Calculated properties

Compound	System	Method	Remark	Result
a-InGaO (In:Ga = 3:1)	Ga atom (with a share of the trapped electrons; neighbours O at 1.85, 1.90 and 1.92 Å; nearest metal Ga at 3.06 Å; 1.7 Å from the defect) at an O vacancy (charge 0; the missing O was bonded to 2 In and 2 Ga; nearest metals Ga at 1.7 Å, In at 2.3 Å, Ga at 2.4 Å, In at 2.5 Å and Ga at 3.5 Å)	DFT-r2SCAN	not checked against measurements; a learned potential made the glass; the structure isn't a minimum in HSE06; it may ionize in a larger cell; with the core hole its sign may differ	Ga 1s binding energy shift in the initial-state approximation, relative to the Ga mean in the pristine film -0.04 eV; initial-state ΔBE(Ga 1s) vs. the same atom without the defect 0.08 eV
surface reaction AlHCl2* → AlHCl* + Cl* over η2-CuAl(001) (Al/Cu termination, b < c < a setting)	-	RPBE//rev-vdW-DF2	-	activation energy (E_a) relative to the adsorbed reactant state 0.27 eV; apparent activation energy relative to the gas-phase reactant -1.03 eV
amorphous Ga2O3	O atom (bonded to 3 Ga; 2.82 Å from the defect) at interstitial H (charge -1; as H on metal; nearest metals Ga at 1.6 Å, Ga at 2.0 Å, Ga at 3.1 Å, Ga at 3.6 Å and Ga at 3.6 Å)	DFT-r2SCAN	such values missed their lab check; a learned potential made the glass; usually not the lowest form at this charge	¹⁷O quadrupole coupling C_Q (eQV_zz/h) 4.85 MHz; η (EFG) 0.19
amorphous multicomponent oxide with In, Ga and Zn cations in a mole ratio of 1:1:2	Zn atom (bonded to 5 O; 3.77 Å from the defect) at interstitial H (charge -1; as H on metal; nearest metals Ga at 1.7 Å, Zn at 1.8 Å, Zn at 2.3 Å, Ga at 2.4 Å and Ga at 3.5 Å)	DFT-r2SCAN	not checked against measurements; a learned potential made the glass; usually not the lowest form at this charge; without the cell's charged background, about 0.2 eV higher per unit of positive charge; with the core hole its sign may differ	Zn 1s binding energy shift in the initial-state approximation, relative to the Zn mean in the pristine film 0.07 eV; initial-state ΔBE(Zn 1s) vs. the same atom without the defect -0.07 eV